Simulation summary

| formula | symmetry | case | functional | remark | result |
|---|---|---|---|---|---|
| tetragonal MnGe2 | I4/mcm | Zn substitutional on Mn (Zn_Mn), sublattice concentration 1/8 | LDA | doubtful: the result may owe much to the strain of another method's geometry | net spin magnetization integrated over the cell 8.72 Bohr magnetons; largest single-site spin moment (m_max) 2.467 Bohr magnetons |
| orthorhombic AuKSe (010) surface | Cmcm | t_film = 4.1 Å | WC | - | ionization potential (IP) 4.0 eV |
| tetragonal Co3RhMn4 (100) surface | I4/mmm | t_film = 8.1 Å | AM05 | - | electron work function 4.5 eV |
| rhombohedral Rh4Ru | R-3m | - | r²SCAN+SOC | - | heat of formation 0.0 eV atom⁻¹ |
| Fe2CoPd | P4/mmm | Rh substituting for Co (14-fold site), 8.33% Rh | r²SCAN | - | density of electronic states g(E) within roughly 0.4 eV on either side of the Fermi level 0.581 states/eV per atom; spin polarization ratio near the Fermi energy -57.73 %; net spin magnetization integrated over the cell 97.67 Bohr magnetons; largest single-site spin moment (m_max) 3.222 Bohr magnetons |
| orthorhombic ordered Cd0.25Zn0.75Se0.5Te0.5 | Amm2 | Sb substitutional on Te (Sb_Te) (next to 2 Cd and 2 Zn), sublattice concentration 1/8 | HSE | - | substitution energy E_sub 1.8 eV |
| cubic ZnCuLaMg (110) surface | F-43m | t_film = 12.2 Å | MS-PBEl | doubtful: it includes the strain energy of another functional's geometry | E_surf 0.9 J m⁻² |
| double perovskite OsFeCa2O6 (010) surface | P21/c | t_film = 11.0 Å | GGA-PBEsol | doubtful | ionization potential (IP) 4.7 eV |
| cubic UCs2Br6 | Fm-3m | - | PBEsol+SOC | doubtful: the moment doesn't fit the electron count, so bands are partly filled on this k-mesh | largest single-site spin moment (m_max) 1.623 Bohr magnetons; max. abs. orbital moment on a single atom 3.112 Bohr magnetons |
| orthorhombic ZnMg2O3 | Ama2 | - | HSE | - | length of lattice vector a 5.591 Å; cell parameter along the b axis 7.901 Å; c-axis length 7.869 Å; ρ 3.095 g/cm³; avg. NN distance rNN 1.967 Å; shortest nearest-neighbor distance 1.961 Å |
| tetragonal AlFe2Mn | I4/mmm | Ag substitutional on Mn (Ag_Mn), sublattice concentration 1/8 | r²SCAN | doubtful: the moment doesn't fit the electron count, so bands are partly filled on this k-mesh | net spin magnetization integrated over the cell 20.12 Bohr magnetons; largest single-site spin moment (m_max) 3.363 Bohr magnetons |
| orthorhombic Ge3Si6C | Imm2 | neutral vacancy on the Ge sublattice (V_Ge) (site 3 of 3), 50-atom supercell, elemental reference states | LDA | doubtful: it includes the strain energy of another functional's geometry | E_f 2.0 eV |
| monoclinic KGeF2Cl | P21/m | - | HSE | - | calculated minimum direct band gap 4.751 eV |
| tetragonal AuPd2Cr | P4/mmm | neutral vacancy on the Cr sublattice (V_Cr), 32-atom supercell, elemental reference states | PET-OMat-S (machine-learned potential) | - | E_f 1.0 eV |
| tetragonal ZnPdSrGe2 | I-4m2 | - | HSE | - | density of electronic states g(E) within roughly 0.2 eV on either side of the Fermi level 0.277 states/eV per atom |
| PbTe2 | I4/mcm | (100) surface, 6.9 Å film | HSE | doubtful | calculated minimum direct band gap 0.652 eV |
| trigonal VNbCSn | P-3m1 | Mo substitutional on vanadium (Mo_V), sublattice concentration 1/8 | GGA-PBEsol | - | substitution energy E_sub 0.7 eV |
| rhombohedral Sn4AgRh2 (10-11) surface | R-3m | t_film = 10.9 Å | r²SCAN | - | electron work function 4.4 eV |
| Ni4CoFe5 | - | film with its surfaces parallel to the (110) planes, approximately 8 Å in thickness, {310}-oriented in the parent tetragonal frame, platinum in place of the outermost iron | HSE | doubtful: the cells may be in different spin or electronic states, so their differences needn't come from the stated change | electron work function 4.6 eV |
| triclinic ordered AgAl0.5Ga0.5ClBr3 | P1 | - | WC | doubtful: it includes the strain energy of another functional's geometry | heat of formation -0.9 eV atom⁻¹ |
| orthorhombic InTl4I5 (010) surface | Immm | t_film = 13.7 Å | mBEEF | - | ionization potential (IP) 5.4 eV |
| orthorhombic LiSb3O4Cl2 (110) surface | Amm2 | t_film = 7.5 Å | PBEsol+D3 | - | electron affinity (EA) 3.3 eV |
| K2HSBr | P21/m | - | HSE | - | heat of formation -1.3 eV atom⁻¹ |
| orthorhombic NiPdTe | Pnma | - | r²SCAN+rVV10 | - | density of electronic states g(E) within roughly 0.4 eV on either side of the Fermi level 0.476 states/eV per atom |